Compound, Space group, System, Method, Remark, Result
AlN, -, "S–Si complex (SN–SiAl), charge 0, C1 but nearly Cs symmetry, atom: the defect's Si, with 3 N, 2 Al and 1 S as neighbours", PBEsol at r2SCAN's lattice, -, highest single-atom vibrational wavenumber with all other atoms frozen 512 cm⁻¹
zinc-blende GaAs, F-43m, "O on As's site next to interstitial H, charge +2, Cs symmetry, atom: the defect's H, with 1 O as neighbours", r²SCAN, -, "highest single-atom vibrational wavenumber with all other atoms frozen 3496 cm⁻¹; ν̃_E (intermediate-stiffness axis, all other atoms fixed) 970 cm⁻¹; Einstein-oscillator wavenumber ν̃_E for one atom vibrating along its axis of smallest force constant in an otherwise rigid lattice 481 cm⁻¹"
bixbyite In2O3, Ia-3, "Al–Mo complex (AlIn–MoIn), charge +3, C1 symmetry, atom: the defect's Al, with 5 O as neighbours", r²SCAN, the structure may be metastable in r2SCAN; further local modes may be missing, "highest single-atom vibrational wavenumber with all other atoms frozen 400 cm⁻¹; ν̃_E (intermediate-stiffness axis, all other atoms fixed) 383 cm⁻¹; Einstein-oscillator wavenumber ν̃_E for one atom vibrating along its axis of smallest force constant in an otherwise rigid lattice 335 cm⁻¹"
3C-CSi, F-43m, "native Si interstitial (Si_i), 3C polytype, charge +2, Td symmetry, atom: the defect's Si, with 4 C and 6 Si as neighbours", r²SCAN, the ground state's spin is unsure; another spin is lower in r2SCAN, "highest single-atom vibrational wavenumber with all other atoms frozen 524 cm⁻¹; ν̃_E (intermediate-stiffness axis, all other atoms fixed) 515 cm⁻¹; Einstein-oscillator wavenumber ν̃_E for one atom vibrating along its axis of smallest force constant in an otherwise rigid lattice 505 cm⁻¹"
wurtzite GaN, P63mc, "Zn on Ga's site next to interstitial F, charge -1, Cs symmetry, atom: the defect's F, with 1 Zn, 4 Ga and 6 N as neighbours", r²SCAN, -, "highest single-atom vibrational wavenumber with all other atoms frozen 453 cm⁻¹; ν̃_E (intermediate-stiffness axis, all other atoms fixed) 346 cm⁻¹; Einstein-oscillator wavenumber ν̃_E for one atom vibrating along its axis of smallest force constant in an otherwise rigid lattice 323 cm⁻¹"
cubic Y2O3, Ia-3, "Al on Y's site next to Ca on Y's site, charge -1, C1 symmetry, atom: the defect's Al, with 4 O as neighbours", RPBE at r2SCAN's lattice, -, highest single-atom vibrational wavenumber with all other atoms frozen 428 cm⁻¹
C, Fd-3m, "Mg on C's site next to O on C's site, charge 0, C1 but nearly Cs symmetry, atom: the defect's O, with 2 C and 1 Mg as neighbours", PBEsol at r2SCAN's lattice, the ground state's spin is unsure, highest single-atom vibrational wavenumber with all other atoms frozen 886 cm⁻¹
Ge, -, "C–H complex (C_Ge–H_i), at the measured lattice, charge 0, C3v symmetry, atom: the defect's H, with 1 C as neighbours", r²SCAN, -, "highest single-atom vibrational wavenumber with all other atoms frozen 2583 cm⁻¹; ν̃_E (intermediate-stiffness axis, all other atoms fixed) 913 cm⁻¹; Einstein-oscillator wavenumber ν̃_E for one atom vibrating along its axis of smallest force constant in an otherwise rigid lattice 913 cm⁻¹"